| Compound | Symmetry | Theory | Ratio of absorption cross-section to particle volume for a small sphere suspended in water at wavelengths of 400 to 700 nm [μm²/μm³] | Ratio of absorption cross-section to particle volume for a small sphere suspended in water at wavelengths of 700 to 1350 nm [μm²/μm³] |
|---|---|---|---|---|
| Ca12Ag6Sn | Im-3 | DFT-r2SCAN | 37 | 7.3 |
| Mg3Ag5 | P4/mmm | DFT-r2SCAN | 22 | 1.2 |
| Y3Sn2Si2 | C2/m | DFT-r2SCAN | 14 | 5.8 |
| FeCrN2 | I-42d | DFT-r2SCAN | 14 | 8.4 |